First-principles data

1. Ru (ruthenium) (#194), Co in solid solution: RPBE on r²SCAN geometries (remark: the same calculation in r2SCAN missed its lab check on differences between solutes) equilibrium activation energy for diffusion by the vacancy mechanism, relative to its most stable site 4.46 eV
2. Rh (rhodium) (#225), Si in solid solution: DFT-r2SCAN (remark: this method missed its lab check on differences between solutes) equilibrium activation energy for diffusion by the vacancy mechanism, relative to its most stable site 2.88 eV